Simulation summary

formula, symmetry, method, K0 [GPa]
Al5P3O3, Pmm2, SevenNet-0 (machine-learned potential), 70